Calculations on AgCuAs2S2 (1 0 0) [#31] (film thickness 7.6 Å) with PET-OMat-S (machine-learned potential) yield a surface energy of 0.3 J/m2.
With r2SCAN, we obtain for layered hexagonal AlN [#194] (remark: doubtful: it includes the strain energy of another functional's geometry) a formation energy of -1.5 eV/atom. In the lab, AlN (wurtzite, P63mc) shows a formation enthalpy of -318.4 kJ/mol, or -1.65 eV/atom (300 K).